hybrid DFT (HSE06) predicts that interstitial H near the interface of Al2O3 on Si(001) (0.1 Å into the Si from interface 1, the upper (001) face of Si against Al2O3, bonded to 1 O at charge +1, bonded to 1 Si at charge -1) (remark: one site in one model; shallow levels aren't counted) has a stable charge with the Fermi level at the VBM of Si of 1 e and a stable charge with the Fermi level at the CBM of Si of -1 e.